{"compound": "fivefold site of ScF3(100)", "system": "ligand transfer F* + SiCl4 → Cl* + SiFCl3, which hands Cl to a top Sc atom (originally bonded to 5 F), 1.62 nm² slab cell", "method": "transition-state theory on r2SCAN+rVV10", "remark": "this method missed its lab check on barriers", "log10 of the rate of passing over the activation barrier in s⁻¹ per available site, gas reactant at 1 Torr, 150 °C": 4.0, "log10 of the rate of passing over the activation barrier in s⁻¹ per available site, gas reactant at 1 Torr, 250 °C": 3.3, "log10 of the rate of passing over the activation barrier in s⁻¹ per available site, gas reactant at 1 Torr, 350 °C": 2.9, "lg(k/s⁻¹) at 150 °C, reactant already adsorbed": 8.1, "lg(k/s⁻¹) at 250 °C, reactant already adsorbed": 8.7, "lg(k/s⁻¹) at 350 °C, reactant already adsorbed": 9.2}
{"compound": "near-interfacial O atom occupying one C site in a stack of SiO2 on the polar planes of 4H-SiC", "system": "Si-coordinated site (CN = 4) in 4H-SiC, d = 0.5 Å from interface 1, (0001) Si face in contact with SiO2", "method": "HSE", "remark": "one site in one model; its depth differs with its charge; this method missed its lab check", "isotropic hyperfine coupling constant A_iso of the 29Si nucleus with the most spin density, charge state +1 [MHz]": -768.9}
{"compound": "β-Si3N4", "space_group": "P63/m", "system": "Hf on Si's site next to Mg on Si's site, in its lowest form at each charge", "method": "r²SCAN", "remark": "not checked against measurements", "trace of the relaxation volume tensor for q = -2, EF at the VBM [Å3]": 21.1, "defect relaxation volume in charge state -2 at EF = E_CBM [Å3]": 16.4, "dE_f/dε_∥ ((001) biaxial strain, tension positive, charge state -2, EF = E_VBM) [meV/%]": -383, "rate of change of the formation energy with uniaxial-stress tensile strain along [100], q = -2, Fermi energy at the valence band edge, lowest value over orientations [meV/%]": -212, "max. dE_f/dε over orientations (uniaxial stress ∥ [100], tensile ε > 0, q = -2, EF = E_VBM) [meV/%]": -33}
{"compound": "the first transition state in the aqueous oxidation of the Si-Si bond of SiH2(OH)-SiH3 (a cluster model of silicon) by H2O2 with HCl", "system": "3 further explicit waters, etchant at 1 mol/L, its parts already together, multistep oxidation; at this point: Si-O forms and H transfer", "method": "ωB97M-V/SMD//B3LYP-D4", "Si-Si Wiberg bond order (bond to the leaving group)": 0.98, "IAO charge on the central Si atom [e]": 0.81, "IAO charge on the leaving Si [e]": 0.35, "Si-O Wiberg bond order (forming bond)": 0.11}
{"compound": "baddeleyite-type HfO2", "system": "pair made of a silicon-for-hafnium substitution and a fluorine-for-oxygen substitution, charge 0, spin 1/2, on the O site with 3 Hf at a mean 2.08 Å, about C1 symmetry, nucleus: O with 1 Si at 1.72 Å and 2 Hf at 2.12 to 2.13 Å, 1.72 Å from the atom with the most spin", "method": "HSE", "oxygen-17 hyperfine interaction tensor eigenvalue closest to zero [MHz]": -26.2, "intermediate-magnitude principal value of the ¹⁷O hyperfine tensor [MHz]": -26.5, "¹⁷O principal hyperfine coupling constant (largest in magnitude) [MHz]": -50.8, "core spin-polarisation contribution to A_iso(¹⁷O) [MHz]": 6.01}
{"compound": "surface-fluorinated α-Al2O3(0001), 10.2 F nm⁻²", "system": "reaction Al(CH3COO)* + 2 F* → Al vacancy + AlF2(CH3COO)(g) at a top Al atom (originally bonded to 3 F and 3 O), 1.37 nm² supercell with the surface rebuilt", "method": "ωB97M-V//r2SCAN+rVV10", "remark": "not checked against measurements; the surface has many rebuilt forms, and lower ones may exist", "desorption energy of the volatile etch product [eV]": 5.56}
{"compound": "α-cristobalite SiO2(101) with 4.9 single silanols per nm²", "system": "etch step (*O)3Si(CH3) + H2O(g) → (*O)2Si(CH3)(OH) + *OH (H2O breaking the Si-O back bond), 1.63 nm² cell", "method": "HSE06-D3(BJ)//r2SCAN+rVV10 with a CCSD(T) cluster correction", "remark": "not checked against measurements", "adsorption energy ΔE_ads of the unreacted species (more negative = more strongly bound) [eV]": -0.70}
{"compound": "the reaction Si3H8* → SiH3SiH2* + SiH3* on Si-terminated tetragonal MoSi2(112) precovered with 1.8 C6H6 per nm²", "system": "1.65 nm² cell", "method": "r2SCAN+rVV10//rev-vdW-DF2", "remark": "the same calculation in rev-vdW-DF2 missed its lab check on clean surfaces' barriers; only an estimate, as no saddle converged; the clean surface's cell may differ in width", "ETS(covered) − ETS(clean), both relative to the gas phase [eV]": 0.33}
{"compound": "antipolar orthorhombic (Pbca) Hf0.5Zr0.5O2", "system": "clamped to the polar phase's (101) plane at +1% biaxial strain, in its own lowest orientation, one quasi-random Hf16Zr16O64 cell", "method": "HSE06 on r2SCAN+rVV10 geometries", "remark": "not checked against measurements", "calculated energy band gap [eV]": 5.59}
{"compound": "hydroxyl-terminated β-Ga2O3(010), 5.8 terminal OH and 5.8 bridging OH per nm²", "system": "reaction O-In(acac)2* + H2O → O-In(OH)(acac)* + Hacac (co-reactant's ligand exchange; following O-H* + In(acac)3 → O-In(acac)2* + Hacac; the grafted In is bonded to one O and two OH of the surface), in-plane supercell area 1.37 nm²", "method": "transition-state theory on rev-vdW-DF2//r2SCAN+rVV10", "remark": "r2SCAN+rVV10 missed its lab check on barriers; a higher saddle may lie on the way; a lower path may exist; the barrier may be largely the molecule's release from another site; the reference surface relaxed to a lower form", "common logarithm of the rate constant in s⁻¹ for the adsorbed reactant to cross the barrier at 400 °C": 2.0}
{"compound": "hexagonal 4H-SiC(11-20), initially bare, with H adsorbed at 11.2 per nm²", "system": "1.07 nm² slab cell", "method": "RPBE//r2SCAN+rVV10", "remark": "r2SCAN+rVV10 missed its lab check on level shifts", "surface-modification-induced change in vacuum level relative to the electrostatic potential at the slab center [eV]": -0.74}
{"compound": "an N vacancy near the interface of HfO2 on GaN(0001)", "system": "0.9 Å into the GaN from interface 2, the N face, (000-1), of GaN against HfO2, at a site bonded to 3 Ga + 1 Hf", "method": "r²SCAN", "remark": "one site in one model; a metastable level in HSE06; the same calculation in HSE06 missed its lab check", "(+1/0) charge transition level above the VBM of GaN [eV]": 2.18, "(0/-1) charge transition level above the VBM of GaN [eV]": 2.08}